DFT results

crystal; system; theory; bond length r(Te–O) to the ligand's carboxyl group [Å]; shortest Te–O(hydroxo) bond distance [Å]; longest Te–OH bond length [Å]; tellurium–water bond length [Å]
water-solvated [Te(C2H3O2)(OH)3(H2O)] complex; "distorted square pyramidal, singlet, ligand bound by 1 carboxyl O; ligand, in any protonation state: acetate"; B3LYP-D4/C-PCM with no outer waters; 2.366; 1.943; 1.995; 2.682